Mg4CdS4Te (I4/m) by r²SCAN → electron effective mass 0.35 m_e
tetragonal CaZrO3 (P4/mbm, No. 127) by r²SCAN → electron effective mass 0.57 m_e